Simulation summary

Formula & Space group & System & Theory & Result & measured \\
\hline
tetragonal Ni$_2$FeCl$_6$ & P4$_2$/mnm, #136 & - & r2SCAN+U & mass density 3.53 g/cm^3; energy relative to competing phases 57 meV/atom & - \\
hexagonal trilithium antimonide & P6$_3$/mmc, #194 & - & DFT (PBE) & mass density 3.00 g/cm^3; E$_{coh}$ 2.52 eV atom⁻¹ & density 2.96 g/cm³ (hexagonal, calculated from crystal structure) \\
B2 PtAl & - & - & r2SCAN meta-GGA & mass density 12.79 g/cm^3; energy relative to competing phases 126 meV/atom; E$_{coh}$ 5.62 eV atom⁻¹; DOS at E$_F$ 0.31 per eV per atom & PtAl (P213): density 12.8 g/cm³ (X-ray) \\
rhombohedral NiPtCl$_6$ & R3, #146 & - & r2SCAN+rVV10 & mass density 4.37 g/cm^3; energy relative to competing phases -57 meV/atom; E$_{coh}$ 3.25 eV atom⁻¹ & - \\
ZrOsP & Pnma & - & DFT (PBE) & mass density 11.14 g/cm^3; energy relative to competing phases 1 meV/atom; E$_{coh}$ 6.98 eV atom⁻¹; DOS at E$_F$ 0.58 per eV per atom & - \\
orthorhombic lithium magnesium germanate (Li$_2$MgGeO$_4$) & Imma, #74 & - & r2SCAN meta-GGA & mass density 4.17 g/cm^3; energy relative to competing phases 59 meV/atom; E$_{coh}$ 4.81 eV atom⁻¹ & - \\
tetragonal AgBa$_2$NbO$_6$ & I4/m, #87 & - & r2SCAN+rVV10 & mass density 6.65 g/cm^3; energy relative to competing phases 55 meV/atom; E$_{coh}$ 5.60 eV atom⁻¹ & - \\
monoclinic LiWF$_4$ & P2/c, #13 & - & r2SCAN+U & mass density 6.31 g/cm^3; energy relative to competing phases 77 meV/atom & - \\
monoclinic LiFe$_3$O$_5$ & P2$_1$, #4 & - & r2SCAN+U & mass density 3.59 g/cm^3; energy relative to competing phases 112 meV/atom & - \\
CoMn2O6 & P42/mnm & - & r2SCAN meta-GGA & mass density 5.46 g/cm^3; energy relative to competing phases 22 meV/atom; E$_{coh}$ 4.82 eV atom⁻¹ & - \\
tetragonal BaAg$_2$GeS$_4$ & I$\bar{4}$2m, #121 & - & r2SCAN+rVV10 & mass density 4.95 g/cm^3; energy relative to competing phases -31 meV/atom; E$_{coh}$ 4.05 eV atom⁻¹ & density 4.898 g/cm³ (tetragonal, calculated from X-ray cell) \\
triclinic K$_5$Na$_7$O$_6$ & P1, #1 & spin polarisation off & r2SCAN meta-GGA & mass density 2.41 g/cm^3; E$_{coh}$ 2.83 eV atom⁻¹ & - \\
triclinic Li$_5$O(BO$_3$) & P1, #1 & - & r2SCAN meta-GGA & mass density 2.02 g/cm^3; energy relative to competing phases 90 meV/atom; E$_{coh}$ 4.74 eV atom⁻¹ & - \\
monoclinic Nb$_3$F$_{14}$ & C2/m, #12 & - & r2SCAN meta-GGA & mass density 3.82 g/cm^3; energy relative to competing phases 1 meV/atom; E$_{coh}$ 5.17 eV atom⁻¹ & - \\
orthorhombic La$_3$Au$_4$Si$_4$ & Pmmn, #59 & - & r2SCAN meta-GGA & mass density 9.12 g/cm^3; energy relative to competing phases 34 meV/atom; E$_{coh}$ 4.83 eV atom⁻¹; DOS at E$_F$ 0.49 per eV per atom & - \\
Lu5Se4 & R-3m & - & r2SCAN meta-GGA & mass density 9.40 g/cm^3; energy relative to competing phases 55 meV/atom; E$_{coh}$ 5.08 eV atom⁻¹; DOS at E$_F$ 0.48 per eV per atom & - \\